First-principles data

r2SCAN ΔSCF on r2SCAN+rVV10 geometries predicts that a surface Ti atom (bonded to H and 8 Si, and to Si of the adsorbate; level with the adsorbate-free surface's top heavy atom) beside intact adsorbed trisilylamine on bare, unpassivated (001) surface of the C54 polymorph of TiSi2 (surface coverage 0.64 nm⁻²) (remark: its lab check passed, but had no case like this; the thin slab distorts; the surface is metastable, as it has a lower form; its calibration, in a metal, may not carry over; at best metastable, as a reacted form is lower; a bond of the surface opens) has a Ti 2p3/2 BE (vs. E_F, one-point calibration to experiment) of 453.83 eV.
PBEsol ΔSCF on r2SCAN+rVV10 geometries predicts that a surface Ti atom (bonded to 5 N, and to O and Mo of the adsorbate; 0.1 Å above the adsorbate-free surface's top heavy atom) beside the adsorbed product of the step MoO2Cl2 → MoO2Cl* + Cl* on bare, unpassivated (100) TiN (surface coverage 0.86 nm⁻²) (remark: its lab check passed, but had no case like this; its calibration, in a metal, may not carry over; the product may have lower forms) has a Ti 2p3/2 BE (vs. E_F, one-point calibration to experiment) of 454.80 eV.